Calculated properties

crystal & space group & system & method & remark & result \\
\hline
copper (Cu) & No. 225 & ordered Ga-for-Cu substitution (1 per 16 Cu sites), neutral Cu$_{15}$Ga cell, space group Im-3m & DFT-r2SCAN & good to about 1 Å³ & volume difference from the pure host crystal per gallium atom 2.9 Å^3 \\
gas-phase protolysis MnCp2 + HBr → MnCpBr + CpH & - & - & ωB97X-D3(BJ) & a ground state's spin is unsure & activation entropy at 298 K and 1 bar (from separated reactants, sextet path) -142.1 J/(mol K); zero-point contribution to the activation enthalpy (from separated reactants, sextet path) 2.4 kJ/mol \\
aqueous-phase hydrolysis of the Si-O linkage by H$_3$O⁺ in the SiF$_3$-OSiH$_3$ cluster representing SiO$_2$ & - & 6 additional explicit water molecules, 1 M etchant, associative mechanism & ωB97M-V/SMD//B3LYP-D4 & this method missed its lab check; probably too high, as the hydronium must stay beside the bond & electronic energy of INT3 (adduct) relative to the separated reactants -23.4 kJ mol⁻¹; E$_{elec}$(PC) rel. to isolated reactants -37.9 kJ mol⁻¹ \\
amorphous indium zinc oxide with an atomic In:Zn ratio of 1:3 & - & O atom (bonded to 1 In and 3 Zn; 2.92 Å from the defect) at two interstitial H from a split H2 (charge 0; as one H on metal and a hydroxyl; the metals nearest to either H are Zn at 1.6 Å, Zn at 2.3 Å, Zn at 2.4 Å, Zn at 2.4 Å and Zn at 2.6 Å) & DFT-r2SCAN & such values missed their lab check; a learned potential made the glass & ¹⁷O quadrupole coupling constant (C_Q) 1.67 MHz; electric field gradient asymmetry parameter 0.53 \\
HfO$_2$($\bar{1}$11) (monoclinic, hydroxylated, terminal OH 2.3/nm², bridging OH 2.3/nm²) & - & those unreacted O-H bonds that were held in place (3 per cell) around the step O-H* + SiMe3(NMe2) → O-SiMe3* + HNMe2, computational cell 1.3 nm² in area & finite-field PBEsol & not checked against measurements; each bond is taken as a local mode & total infrared stretching intensity before the reaction step, polarised perpendicular to the surface 62 km/mol \\
uncovered GaN(10$\bar{1}$0) surface & - & reaction H2S → SH* + H* (dissociative adsorption), slab model with a 0.99 nm² lateral cell & r2SCAN+rVV10 & not checked against measurements & reaction energy ΔE, separated reactants → product -2.86 eV \\
MoSi2 & I4/mmm & Ga migration by the interstitial mechanism & DFT-r2SCAN & not checked against measurements; may not be converged with the cell's size & formation energy of the highest transition state for Ga migration, referenced to bulk Ga 5.92 eV \\
rhombohedral bismuth selenide & No. 166 & gadolinium-on-bismuth substitution (Gd$_\text{Bi}$) & DD-RSH-CAM & - & nearest-neighbour Gd–Se distance, charge state 0 2.88 angstrom; Δr(Gd) from the lattice site, q = 0 0.11 angstrom \\
θ-Al2O3 & C2/m & Hf on Al's site next to Si on Al's site, charge -1, spin 1/2, on the Al site with 4 O at a mean 1.77 Å and the Al site with 6 O at a mean 1.93 Å, about Cs symmetry, nucleus: Al with 6 O at 1.82 to 2.03 Å, 4.59 Å from the atom with the most spin & DD-PBE0 on HSE06 geometries & - & ²⁷Al C$_Q$ -5.79 MHz; net spin within the atom's Voronoi cell 0.009 electrons \\
Si substituting for Hf near the interface of orthorhombic-phase Hf$_{0.5}$Zr$_{0.5}$O$_2$(100) on amorphous SiO$_2$ & - & 6.3 Å into the orthorhombic Hf0.5Zr0.5O2 from interface 1, at a site bonded to 7 O, Fermi level at the VBM of orthorhombic Hf0.5Zr0.5O2, against Si and hcp Hf & DFT-HSE06 & one site in one model; a hybrid's energy for a metal is a doubtful reference; not checked against measurements & E$_f$ (q = +2) 2.13 eV; E$_f$ (q = +1) 3.43 eV; E$_f$ (q = 0) 4.44 eV; E$_f$ (q = -1) 9.56 eV; E$_f$ (q = -2) 14.47 eV \\
purple plague (AuAl$_2$) & No. 225 & sulfur diffusing interstitially, ground state S on an Au site with the Au atom pushed out, 1 bar each of H$_2$S and H$_2$, dilute limit, no compound formation & r2SCAN+rVV10 + harmonic transition-state theory on rescaled r2SCAN geometries and vibrations & not checked against measurements; the lowest interstitial has a host atom off its site, which may take a high barrier to reach; in the undisturbed crystal it would dissolve less, bind to vacancies more strongly and perhaps move faster & base-10 logarithm of the permeability in atoms per meter per second at 100 °C -13.0; base-10 logarithm of the permeability in atoms per meter per second at 400 °C 2.2; base-10 logarithm of the permeability in atoms per meter per second at 800 °C 9.4 \\
[Fe(C$_{10}$H$_{12}$N$_2$O$_8$)]²⁻ anion in water & - & distorted octahedral, quintet, ligand bound by 2 amine N and 4 carboxyl O; ligand, in any protonation state: ethylenediaminetetraacetate & ωB97M-V/SMD//B3LYP-D4 with no outer waters & - & minimum WBI of the Fe–O bonds to the ligand's carboxyl donor atoms 0.16; highest WBI among the bonds from Fe to the ligand's carboxyl O atoms 0.20; Fe-N(amine) bond order (Wiberg) 0.14 \\